First-principles data

compound & symmetry & system & theory & remark & DOS within ~0.2 eV of E_F [states/eV per atom] \\
\hline
Y2CuGa(110) surface & Fm-3m & 9.9 Å film & optB88-vdW & doubtful & 0.832 \\
CaPtAs(11-20) surface & P-6m2 & 8.4 Å film & SG4 & - & 0.508 \\